Task: estimate the rev-vdW-DF2 result for the reaction Hf(cyclo[CCHCHCHCH])(Cp)* → Hf(Cp)* + cyclo[CCHCHCHCH]* on Si-terminated HfSi(210) (axes b < c < a) (remark: this method puts whole depositions too far uphill).
Answer: ΔEr (each adsorbed species calculated separately) 0.30 eV

Q: What does r2SCAN+rVV10//rev-vdW-DF2 give for the reaction MoCp2* → Mo(Cp)* + (Cp)* on Si-terminated hexagonal MoSi2(10-11) (remark: this method puts whole depositions too far uphill; the surface itself rearranges)?
A: The ΔEr (each adsorbed species calculated separately) is 0.11 eV.

Task: estimate the optB88-vdW//rev-vdW-DF2 result for surface decomposition of CH₃C(CH₂)CH₃* to CH₃C(CH₂)CH₂* + H* on the Al termination of NiAl(100) (remark: not checked against measurements).
Answer: ΔEr (each adsorbed species calculated separately) -0.43 eV

Task: estimate the optB88-vdW//rev-vdW-DF2 result for the reaction CuI* + Al* → AlI* + Cu* on Al-terminated θ-CuAl2(001) precovered with 15.7 Al per nm² (surface cell area 1.46 nm²) (remark: this method puts whole depositions too far uphill; the surface itself rearranges; it may split as it lands; an adsorbed state may be short-lived).
Answer: ΔEr (each adsorbed species calculated separately) -0.21 eV

Task: estimate the r2SCAN+rVV10 result for the etch step *Ru + *Br → RuBr(g) (the Ru is an adatom, and takes Br from the terrace) on RuAl(110) with 1.0 Br per nm² on its terrace (1.00 nm² cell) (remark: not checked against measurements; r2SCAN+rVV10's magnetism here may be an artefact; the open-shell product is less sure).
Answer: reaction energy including product desorption 5.32 eV

Task: estimate the rev-vdW-DF2 result for the reaction N2H4* → NH2NH* + H* on Ru(0001) precovered with 1.9 chd per nm² (1.59 nm² cell, chd: 1,3-cyclohexadiene) (remark: not checked against measurements).
Answer: ΔEr (each adsorbed species calculated separately) -0.85 eV

Q: What does r2SCAN+rVV10//rev-vdW-DF2 give for AlH₂_ads + CuI_ads → AlH₂I_ads + Cu_ads on mixed Al/Cu-terminated η2-CuAl(001) (b < c < a) (remark: this method puts whole depositions too far uphill)?
A: The ΔEr (each adsorbed species calculated separately) is 0.54 eV.

Q: What does HSE06-D3(BJ)//r2SCAN+rVV10 give for the etch step (*Ge)(*GeH)2GeF + F2(g) → (*GeH)2GeF2 + *GeF (F2 breaking the Ge-Ge back bond) on Ge(110):H (1 H per top Ge) (1.36 nm² surface cell) (remark: not checked against measurements)?
A: The energy change on forming the product from the separated reactants is -5.93 eV.

Q: What does RPBE//rev-vdW-DF2 give for cyclo[C(O)CCH₂CHCHCHCHCH]_ads → cyclo[C(O)CCH₂CHCHCCHCH]_ads + H_ads at the rhodium (100) surface (remark: not checked against measurements)?
A: The ΔEr (each adsorbed species calculated separately) is -0.10 eV.

Q: What does optB88-vdW//rev-vdW-DF2 give for the reaction Cu(hfac)(vtms)* + O* → Cu(vtms)* + CF3C(O)2CHC(CF3)O* on Cu(111) (hfac: hexafluoroacetylacetonate, vtms: vinyltrimethylsilane, SiC5H12) (remark: this method puts whole depositions too far uphill)?
A: The ΔEr (each adsorbed species calculated separately) is 0.33 eV.

Q: What does RPBE//rev-vdW-DF2 give for HCOOH* → COOH* + H* on acac-precovered Ir(211) (1.6 acac/nm²) (1.82 nm² cell, acac: acetylacetonate) (remark: not checked against measurements; the layer rearranges into a lower form than its reference; the layer has a lower arrangement that the search missed; the search may have missed a lower arrangement of the layer)?
A: The ΔEr (each adsorbed species calculated separately) is -1.22 eV.

Task: estimate the HSE06-D3(BJ)//r2SCAN+rVV10 with a ωB97M-V cluster correction result for the etch step F(g) → F (on its neighbour Si), with the surface's Si-Si parted (the first reaction of F• near the Si-Si dimer bond of (*O)(*Si)(*SiF)SiF; O inserted in one of its back bonds) on Si(100)-(2×1) surface with every surface dimer terminated by one F per atom (1.18 nm² surface cell) (remark: not checked against measurements; its electronic state is in doubt).
Answer: energy of the product relative to the separated reactants -3.48 eV

Task: estimate the rev-vdW-DF2 result for the reaction ZrBr4* + AlCl2* → AlBrCl2* + ZrBr3* on Al-terminated D023-ZrAl3(110) (remark: this method puts whole depositions too far uphill).
Answer: ΔEr (each adsorbed species calculated separately) 0.40 eV

Q: What does r2SCAN+rVV10//rev-vdW-DF2 give for the reaction cyclo[C(CH3)(NCH3)N(CH3)SiH]* → SiHC(CH3)(NCH3)2* on Ni/Si-terminated NiSi(010) (axes b < a < c) (remark: not checked against measurements)?
A: The ΔEr (each adsorbed species calculated separately) is -0.20 eV.

Q: What does HSE06-D3(BJ)//r2SCAN+rVV10 give for the reaction Hf(NMe2)4 → Hf(NMe2)3* + NMe2* (dissociative adsorption) on rutile SnO₂ (110) with no adsorbates (1.29 nm² surface cell) (remark: not checked against measurements; its electronic state is in doubt; other bonds change too; sensitive to the slab's thickness)?
A: The E(product) − E(separated reactants) is -5.22 eV.

Task: estimate the r2SCAN+rVV10 result for the reaction NH2* → NH* + H* (decomposition of an adsorbed fragment; the group's H moves to a surface N atom that is three or more bonds from its site, and its N atom bonds to a surface In atom that is two bonds from its site) at two bonded surface atoms (In-NH2 and N-H) on otherwise clean InN(11-20) (1.40 nm² cell) (remark: not checked against measurements).
Answer: energy change of the reaction 0.77 eV and best-site reaction energy to the product, among the sites sampled 0.65 eV

Task: estimate the rev-vdW-DF2 result for the reaction SiHCl* → SiCl* + H* on Co/Si-terminated CoSi(100) precovered with 13.7 Si per nm² (1.17 nm² cell) (remark: not checked against measurements; the surface itself rearranges).
Answer: ΔEr (each adsorbed species calculated separately) -0.69 eV

Q: What does rev-vdW-DF2//r2SCAN+rVV10 give for the etch step (*Si)3CH + OH(g) → (*Si)3C• + H2O(g) (OH• taking H) on 4H-SiC(000-1) with one H on each top C atom (0.98 nm² surface cell) (remark: not checked against measurements; on the hexagonally stacked one of this polytype's two terraces)?
A: The energy change of reaction, separated reactants to products after desorption is -1.01 eV, the reaction energy before product desorption, relative to the separated reactants is -1.33 eV and the desorption energy (E_des) of the gas-phase product is 0.32 eV.

Q: What does rev-vdW-DF2//r2SCAN+rVV10 give for the reaction I* + H* → HI(g) (recombinative desorption) at two bonded surface atoms (Si-I and Ge-H) on otherwise hydrogen-terminated Si(110) surface (1.25 nm² supercell) (remark: not checked against measurements)?
A: The reaction energy to the separated products is 2.46 eV, the reaction energy to the adsorbed products, before desorption is 2.15 eV and the desorption energy E_des of the gaseous product is 0.31 eV.

Task: estimate the optB88-vdW//rev-vdW-DF2 result for surface decomposition of CH₂CHNCH₂* to CH₂NCHCH* + H* on the Al termination of Ni₂Al₃(10-11) (remark: not checked against measurements).
Answer: ΔEr (each adsorbed species calculated separately) 0.18 eV

Q: What does r2SCAN+rVV10 give for the reaction O-SiH3* + OH → O-SiH2(OH)* + H (ligand's substitution by a radical; following O-H* + SiH3(NiPr2) → O-SiH3* + HNiPr2; the grafted Si is bonded to one O of the surface) on α-cristobalite SiO₂(101) slab with 4.9 single Si–OH groups per square nanometer of surface (1.63 nm² supercell) (remark: not checked against measurements)?
A: The final-state energy with the by-product desorbed, referenced to the isolated reactants is -2.02 eV, the ΔE (separated reactants → adsorbed products, before desorption) is -2.12 eV and the desorption energy E_des of the gaseous product is 0.10 eV.

Task: estimate the rev-vdW-DF2 result for the reaction Ta(HN(CH3)2)(N(CH3)2)2(NH)* → Ta(N(CH3)2)2(NH)* + HN(CH3)2* on N-terminated ε-TaN(10-11) (remark: this method puts whole depositions too far uphill).
Answer: ΔEr (each adsorbed species calculated separately) -1.08 eV

Task: estimate the RPBE//r2SCAN+rVV10 result for the etch step (*Br)(*SbH)GaBr2 → the surface without it + GaBr3(g) (GaBr3 leaving; once the site has reacted with 3 HBr) on clean GaSb(110) (1.58 nm² surface cell) (remark: not checked against measurements).
Answer: reaction energy including product desorption 0.34 eV

Q: What does rev-vdW-DF2//r2SCAN+rVV10 give for the etch step SF4(g) → F (on 2 Zn) + SF3 (on 1 O) (SF4 breaking its S-F bond) on wurtzite-phase ZnO (10-10) surface without adsorbates (1.34 nm² surface cell) (remark: not checked against measurements)?
A: The energy change on forming the product from the separated reactants is -1.23 eV.